GW (G₀W₀@PBE) run on LaYAl2O6 (space group I-42m) finished: calculated smallest direct gap = 5.269 eV
DFT-PBE run on CuSnO2, sheet, +1.6% uniaxial strain in its plane, at right angles to a shortest lattice vector (remark: doubtful) finished: DOS within ~0.2 eV of EF = 0.245 states/eV per atom
DFT-PBE run on LaGdO3 (space group P3m1), +1% biaxial strain in the (0001) plane finished: largest on-site spin moment = 6.774 Bohr magnetons, elastic strain energy = 2.139 meV atom⁻¹, mean in-plane stress (negative in compression) = 2.307 GPa
DFT-r2SCAN run on inverse perovskite Ti3InN, under uniaxial strain of +1.5% in the [110] direction finished: calculated band-gap energy = 0.00 eV
DFT (LDA) run on Sn2S3Se, sheet, +2% biaxial strain in its plane finished: calculated smallest direct gap = 1.129 eV
DFT-PBEsol run on In5AlP4As2 (space group Cm) finished: mean atomic volume = 25.3 Å³ per atom
DFT-PBEsol run on InAlPAs (space group Pmm2), -0.75% biaxial strain in the (001) plane finished: mean atomic volume = 23.9 Å³ per atom
DFT-PBE run on Y2AlN3 (space group P-3m1), pressurized to 8 GPa finished: mean atomic volume = 12.1 Å³ per atom
r²SCAN+rVV10 run on PbCd4Se5 (space group Imm2) finished: calculated band-gap energy = 1.64 eV
DFT-r2SCAN run on BaCrSi3O9 (space group P-6c2) finished: largest on-site spin moment = 2.020 Bohr magnetons
DFT-PBEsol run on In2NSb (space group R3m), +1.5% uniaxial strain along [11-20] finished: DOS within ~0.2 eV of EF = 0.351 states/eV per atom, elastic strain energy = 0.569 meV atom⁻¹, σ_uniaxial (tensile > 0) = 0.729 GPa
DFT-PBEsol run on rock-salt rubidium bromide (space group Fm-3m), biaxial ε∥ = +1.5%, (110) plane finished: harmonic mean of the directional hole effective masses = 1.417 m_0, elastic strain energy = 0.517 meV atom⁻¹, mean in-plane stress (negative in compression) = 0.355 GPa
SevenNet-l3i5 (machine-learned potential) run on MgRe4O8 (space group R-3m) (remark: doubtful: it relaxed to a cell whose proportions differ from the given one's by over 8%) finished: bulk modulus K = 160 GPa
PET-MAD-S 1.6 (machine-learned potential) run on PbSi5C6 (space group P3m1), biaxial ε∥ = -1.6%, (10-10) plane finished: mean atomic volume = 11.3 Å³ per atom
SCAN run on Hf2MoSi6 (space group I4/mmm), in the W2MoSi6 lattice finished: DOS within ~0.2 eV of EF = 0.474 states/eV per atom
r²SCAN+D3(BJ) run on ordered MoS1.25Se0.75 (space group P3m1) finished: calculated band-gap energy = 0.48 eV
PBE+D3(BJ) run on ordered HfSnSe1.5S2.5 (space group Cm) finished: lattice parameter a = 13.03 angstrom, unit cell dimension b = 7.353 angstrom, lattice parameter c = 5.875 angstrom, calculated density = 5.858 g/cm3, nearest-neighbor distance averaged over all atoms = 2.582 angstrom, conventional unit cell angle β = 92.47 °
DFT-r2SCAN run on MnTiCl6, 2D slab finished: net magnetization = 0.62 Bohr magnetons per atom
DFT-PBEsol run on InGa2N3 (space group I-4m2), +1% uniaxial strain along [001] finished: harmonic mean of the directional hole effective masses = 0.202 m_0, elastic strain energy = 0.517 meV atom⁻¹, σ_uniaxial (tensile > 0) = 1.395 GPa
rev-vdW-DF2+U run on Sr2CuO2Br2 (space group I4/mmm) finished: DOS within ~0.2 eV of EF = 0.120 states/eV per atom
DFT-r2SCAN run on tetragonal tungsten silicide (space group I4/mmm), biaxial ε∥ = -3.6%, (001) plane finished: DOS within ~0.2 eV of EF = 0.080 states/eV per atom, elastic strain energy = 64.12 meV atom⁻¹, mean in-plane stress (negative in compression) = -22.65 GPa
DFT (LDA) run on TaRuIrCo (space group Pmmm) finished: DOS within ~0.2 eV of EF = 0.854 states/eV per atom, Fermi-surface average of vF = 4.001 10⁵ m/s
DFT-r2SCAN run on Ru11Rh (space group Amm2), biaxial ε∥ = -2.4%, (010) plane (remark: doubtful) finished: elastic strain energy = 35.29 meV atom⁻¹
PET-MAD-S 1.6 (machine-learned potential) run on ordered Ta0.5Nb0.5N (space group P-6), biaxial ε∥ = -3%, (0001) plane finished: mean atomic volume = 11.0 Å³ per atom